First-principles data

At the HSE level, triclinic Ni₄Al₅ intermetallic (P-1) shows an E_f of -0.58 eV/atom.
According to PET-OMat-S (machine-learned potential), rhombohedral InGa₄As₃Sb₂ (R3m) has an E_f of -0.21 eV/atom.
According to r²SCAN, trigonal Ru₅Pt₂Si₂Ge₂ (P3m1) (remark: doubtful: it includes the strain energy of another functional's geometry) has an E_f of -0.20 eV/atom.
According to r2SCAN+rVV10, hexagonal Y₅Ga₃ intermetallic (P6₃/mcm) (remark: doubtful: it includes the strain energy of another functional's geometry) has an E_f of -0.61 eV/atom.
According to HSE06+D3(BJ), monoclinic C₂₆H₁₂Cl₄GaSe₁₄ (P2₁/m) (remark: doubtful: it includes the strain energy of another functional's geometry) has an E_f of 0.15 eV/atom.
According to r²SCAN, In2Ga3P2Sb3 (R3m) has an E_f of -0.24 eV/atom.
According to MACE-MPA-0 (machine-learned potential), monoclinic La₂Fe₂Al₂C (lanthanum iron aluminum carbide) (C2/m) (remark: doubtful: it relaxed to a cell whose proportions differ from the given one's by over 8%) has an E_f of -0.31 eV/atom.
At the r²SCAN level, tetragonal SmPt₂Zn₂ intermetallic (P4/mmm) shows an E_f of -0.79 eV/atom.
At the r²SCAN level, tetragonal Sc₅RhAu₄ intermetallic (P4/mmm) shows an E_f of -0.91 eV/atom.
At the r²SCAN level, BaBiAsO6 (P312) shows an E_f of -1.72 eV/atom.
According to r²SCAN, rhombohedral MnFeCo₄Ga₂ intermetallic (R-3m) (ordering with R-3m symmetry, 50% of pairs unlike) has an E_f of -0.23 eV/atom.
At the DFT-LDA level, monoclinic Mg₂CdZnTe₄ (magnesium cadmium zinc telluride) (C2) (remark: doubtful: it includes the strain energy of another functional's geometry) shows an E_f of -0.58 eV/atom.